Formula	Method	Remark	Result
orthorhombic BaPd(010)/β-WP2(021) interface	r²SCAN+rVV10	-	work of separation 1.73 J/m²; shortest distance across 2.37 Å; contact potential -3.13 eV
tetragonal TiAlN2(001) [rock salt (100)]/hexagonal Pm(0001) interface	r²SCAN+rVV10	-	work of separation 1.89 J/m²; shortest distance across 2.73 Å; contact potential -1.52 eV
I4/m Ti5Te4(110) on Pnma SnS(100)	r²SCAN+rVV10	this method failed a lab check: work of separation	work of separation 0.41 J/m²
cubic RbCl(110)/cubic La2O3(110) interface	r²SCAN+rVV10	-	work of separation 0.42 J/m²; shortest distance across 2.81 Å; interface dipole 0.27 eV
I4/mcm Ta2B(101) on P42/mnm TiO2(100)	r²SCAN+rVV10	this method failed a lab check: work of separation	work of separation 2.43 J/m²
hexagonal TaSi2(0001)/rhombohedral Bi2Se3(0001) interface	r²SCAN+rVV10	this method failed a lab check: work of separation	work of separation 0.83 J/m²
4H SiC(11-20) on R-3m Ba3P2O8(0001)	r²SCAN+rVV10	-	work of separation 1.10 J/m²; shortest distance across 1.77 Å; interface dipole 4.64 eV
P63/mmc GaS(0001) on I4/mcm CsN3(112)	r²SCAN+rVV10	-	work of separation 0.23 J/m²; shortest distance across 3.47 Å; interface dipole 0.35 eV
rock-salt HoS(100)/tetragonal ZnSnAs2(100) interface	r²SCAN+rVV10	this method failed a lab check: work of separation	work of separation 1.23 J/m²
orthorhombic CoB(001)/orthorhombic RuAs2(010) interface	r²SCAN+rVV10	this method failed a lab check: work of separation	work of separation 2.75 J/m²
Nb-terminated Nb2AlC(0001)/Na(110) interface	r²SCAN+rVV10	-	work of separation 1.47 J/m²; work of adhesion (at most twice the metal's surface energy) 0.53 J/m²; contact angle 0 degrees; spacing 2.88 Å
Ta2Si(101)/Sn(100) interface	r²SCAN+rVV10	-	work of separation 2.49 J/m²; work of adhesion (at most twice the metal's surface energy) 1.19 J/m²; contact angle 0 degrees; spacing 2.02 Å
R-3m RbLuO2(0001) on P-4m2 AlInP2(100) [zincblende (110)]	r²SCAN+rVV10	-	work of separation 0.32 J/m²; shortest distance across 3.52 Å; interface dipole -2.97 eV
fcc Rh(111)/rhombohedral Zr3O(0001) interface	r²SCAN+rVV10	-	work of separation 5.75 J/m²; shortest distance across 2.42 Å; contact potential 0.81 eV
orthorhombic PtSi(100)/zinc-blende ZnTe(110) interface	r²SCAN+rVV10	this method failed a lab check: work of separation	work of separation 1.17 J/m²
fcc Au(111)/hexagonal Zr(0001) interface	r²SCAN+rVV10	-	work of separation 3.67 J/m²; shortest distance across 2.73 Å; contact potential 0.86 eV